First-principles data

S5SeTiZr (space group Pm), two-dimensional (2D) nanosheet, 1 layer thick / DFT (LDA) (remark: doubtful) / CBM depth below vacuum 5.5 eV